formula; functional; remark; zero-point energy correction to the permeation barrier from the adsorption site [eV]
one Br atom on free-standing h-BN monolayer with a V4 pore (one N plus three neighbours removed) whose 6 rim atoms each bond one H; r2SCAN+rVV10; the atom probably desorbs more easily than it passes; 0.01
one B atom on free-standing monolayer 1H-WSe2 with two Se vacancies, one in each face and as close as they can be; r2SCAN+rVV10; "bonds of the sheet break open; only between two bound sites, not for getting free; leaving the opening costs more"; -0.01